Calculated properties

[HSE] VO [P-62m]: enthalpy of formation = -2.23 eV atom⁻¹; vs measured: VO (Fm-3m): formation enthalpy -418.4 kJ/mol (298 K)
[r²SCAN+U] monoclinic KCrO(SO₄) [C2/c] (remark: the magnetic order is undecided): site magnetic moment (max.) = 2.39 Bohr magnetons, spontaneous magnetization = 0.00 T, energetic preference for ferromagnetism over the lowest-lying alternative ordering = -1 meV per magnetic atom
[GGA-PBEsol] orthorhombic CaCuO₂ [Cmcm]: enthalpy of formation = -1.82 eV atom⁻¹
[r²SCAN+U] Sr4Fe2Ga2O11 [Fmmm] (remark: the magnetic order is undecided): site magnetic moment (max.) = 3.54 Bohr magnetons, spontaneous magnetization = 0.40 T, absolute DOS spin polarization at EF = 84 %, energetic preference for ferromagnetism over the lowest-lying alternative ordering = 1.4 meV per magnetic atom
[r²SCAN+U] tetragonal Fe₂HF₇ [I4₁md]: magnetization M = 0.00 μB/atom
[r²SCAN with spin-orbit coupling] Na2PtSe2 [Cmc21]: valley splitting at the valence band maximum (r2SCAN) = 0.000 meV
[GGA-PBE] orthorhombic VO(OH) [Cmc2₁]: calculated minimum vertical gap between the valence and conduction bands = 0.16 eV
[r²SCAN+rVV10] NaCl-type ZrS: density = 5.79 g/cm3, atomisation energy per atom = 6.14 eV atom⁻¹, DOS at EF = 0.648 per eV per atom